Computed values

FeAl2O4 spinel, Bi dopant on a Fe site, 1 out of 4
functional: DFT-r2SCAN
remark: doubtful
electronic density of states near the Fermi level (within about 0.4 eV): 0.237 states/eV per atom
spin polarization near the Fermi level: -14.81 %

Au2CuSn3 [Cmc21, no. 36], As dopant on a Sn site (next to 4 Au and 2 Cu), 16.7% As doping
functional: DFT-PBEsol
electronic density of states near the Fermi level (within about 0.4 eV): 0.368 states/eV per atom

TaWS2Se2 [P3m1, no. 156], neutral S self-interstitial, 24-atom supercell
functional: DFT (LDA)
electronic density of states near the Fermi level (within about 0.4 eV): 0.305 states/eV per atom

WMoCuAl5 [P4/mmm]
functional: optB88-vdW
electronic density of states near the Fermi level (within about 0.4 eV): 0.154 states/eV per atom

Zr2InC MAX phase, B dopant on a C site, 1 out of 8
functional: LAK
electronic density of states near the Fermi level (within about 0.4 eV): 0.307 states/eV per atom

NbSiC2 [P3m1, no. 156], W dopant on a Nb site (site 1 of 2), 1 out of 8
functional: DFT-r2SCAN
electronic density of states near the Fermi level (within about 0.4 eV): 0.305 states/eV per atom

SbVTe2Se2, 2D slab
functional: DFT-PBE
electronic density of states near the Fermi level (within about 0.4 eV): 0.502 states/eV per atom
spin polarization near the Fermi level: 37.82 %
largest local spin magnetic moment μ_spin: 1.235 μ_B

CGe4Si7 [Cm, no. 8], neutral Ge self-interstitial, 36-atom supercell
functional: DFT-r2SCAN
electronic density of states near the Fermi level (within about 0.4 eV): 0.061 states/eV per atom